Q: What does GGA-PBEsol give for trigonal CsRbTiF6 (P3m1)?
A: The lowest optical phonon at the zone centre (negative if imaginary) is 45.47 cm⁻¹.

Task: estimate the LDA result for a neutral Si vacancy (site 7 of 7) in Ge2Si7C3 (Cm) (36-atom cell, from the pure elements) (remark: doubtful: it includes the strain energy of another functional's geometry).
Answer: formation energy 3.3 eV

Task: estimate the r²SCAN result for tetragonal WRe2O9 (P4/mmm).
Answer: lattice constant a 3.779 Å and lattice constant c 11.34 Å

Q: What does PBE+D3(BJ) give for triclinic ordered Sb2Se1.5Te1.5 (P-1)?
A: The formation energy is -0.2 eV/atom.

Task: estimate the PBE+D3 result for a (111)-oriented film of AuCu3 (roughly 11 Å in thickness, outermost Cu sites occupied by Ag).
Answer: work function 4.8 eV

Q: What does LDA give for trigonal HfWCN (P3m1)?
A: The density of states within about 0.2 eV of the Fermi level is 0.353 states/eV per atom and the mean Fermi velocity is 3.727 10⁵ m/s.

Task: estimate the r²SCAN result for the rhombohedral ordered Mg0.5Cd0.5S(11-20) surface (R3m) (4.1 Å thick).
Answer: surface energy 0.5 J/m2

Task: estimate the GGA-PBEsol result for a neutral Ag vacancy (next to 9 Ag and 3 Au) in AuAg3 (P-6m2) (36-atom cell).
Answer: density of states within about 0.4 eV of the Fermi level 0.315 states/eV per atom

Q: What does HSE06@PBE give for the orthorhombic ordered Ge0.5Si0.5O2(110) surface (C2221) (5.1 Å thick)?
A: The calculated band gap is 6.0 eV.

Q: What does GGA-PBEsol give for tetragonal Ag2InGaTe4 (I-4)?
A: The density is 6.021 g/cm³, the mean distance to the nearest neighbour is 2.687 Å, the lattice constant a is 6.347 Å, the lattice constant c is 12.47 Å, the mean distance from In to its 4 nearest neighbours is 2.806 Å and the mean distance from Ga to its 4 nearest neighbours is 2.641 Å.

Task: estimate the PBE0 result for nitrogen-site carbon (next to 6 Sc) in monoclinic YSc4N5 (C2/m) (sublattice concentration 1/15) (remark: doubtful).
Answer: net spin moment of the cell 0.250 μB and largest spin moment on one atom 0.086 μB

Task: estimate the GGA-PBEsol result for Ga substituting for Co in CoNiAl2 (P4/mmm) (1 in 8).
Answer: lattice constant a 2.868 Å, lattice constant c 5.707 Å, mean distance from the doped site to its 8 nearest neighbours 2.557 Å and change in volume per atom 2.019 %

Task: estimate the GGA-PBE result for the orthorhombic AgCuAs2Te2(100) surface (Pmn21) (4.4 Å thick).
Answer: mean distance to the nearest neighbour 2.491 Å, distance between the film's outermost nuclei 2.978 Å and shortest distance between two atoms 2.358 Å

Q: What does SevenNet-l3i5 (machine-learned potential) give for tetragonal digallium pentatelluride (I4/m)?
A: The volume is 33 Å³/atom.

Task: estimate the PBE+D4 result for the (11-20) surface of CdZnTe2 (P3m1) (6.8 Å film).
Answer: calculated band gap 2.0 eV

Q: What does GGA-PBE give for the cubic ordered Ta0.25Nb0.75(110) surface (Fm-3m) (6.9 Å thick)?
A: The density of states within about 0.2 eV of the Fermi level is 1.325 states/eV per atom.

Task: estimate the GFN1-xTB (tight binding) result for monoclinic Nb2Mo2Se3S3 (Pm).
Answer: longitudinal speed of sound in a polycrystal 4.259 km/s, transverse speed of sound in a polycrystal 2.471 km/s and elastic Debye temperature 310.9 K

Q: What does RPBE+D3 give for the wurtzite gallium(III) nitride(10-10) surface (11.2 Å thick)?
A: The ionization energy is 5.5 eV.
In the lab, GaN (P63mc) shows an ionisation energy of 7.5 eV (p-type; sum of electron affinity and band gap).

Task: estimate the GGA-PBEsol result for the (110) surface of CrB-type YGe (Cmcm) (12.0 Å film).
Answer: density of states within about 0.2 eV of the Fermi level 0.656 states/eV per atom

Q: What does GGA-PBEsol give for cubic ordered Cs0.25Rb0.75H (Pm-3m)?
A: The mean electronic relative permittivity is 3.045, the long-wavelength refractive index (mean over directions) is 1.745 and the birefringence (extraordinary less ordinary index) is 0.000.

Q: What does GGA-PBE give for monoclinic SnSi3C2Ge2 (Pm)?
A: The density of states within about 0.4 eV of the Fermi level is 0.201 states/eV per atom.

Q: What does r²SCAN give for the (010) surface of InGaAlBSb4 (Cm) (8.5 Å film)?
A: The electron affinity is 4.0 eV.

Task: estimate the GGA-PBE result for a neutral Si vacancy (site 5 of 5) in GeSi5C5Sn (Cm) (36-atom cell).
Answer: density of states within about 0.4 eV of the Fermi level 0.033 states/eV per atom

Task: estimate the GGA-PBE result for tetragonal Li2Fe2PAs (P4mm).
Answer: calculated band gap 0.0 eV